| compound | symmetry | case | functional | remark | result |
|---|---|---|---|---|---|
| platinum silicide | Pnma | freestanding (010) thin film (t = 1.45 nm), thickness of 8 atomic planes | PBEsol + non-self-consistent spin-orbit coupling on rescaled r2SCAN geometries | - | DOS at EF 0.338 states/(eV atom) |
| α-cristobalite SiO2(101) with 4.9 NH2 per nm² | - | etch step (*O)SiF3 + HF(g) + HF(g) → *OH + HF(g) + SiF4(g) (HF breaking the last Si-O back bond, with a second HF as the proton's relay; once the site has reacted with 2 HF), 1.63 nm² cell | transition-state theory on RPBE//r2SCAN+rVV10 | r2SCAN+rVV10 missed its lab check on barriers; a higher saddle may lie on the way; a lower path may exist; a proton is already shared or passed in the adsorbed state; other bonds change too; the surface is metastable, as it has a lower form | base-10 logarithm of the first-order rate constant in s⁻¹ for reaction of the adsorbed reactant at 25 °C -18.1; base-10 logarithm of the first-order rate constant in s⁻¹ for reaction of the adsorbed reactant at 250 °C -4.7; base-10 logarithm of the first-order rate constant in s⁻¹ for reaction of the adsorbed reactant at 600 °C 2.5 |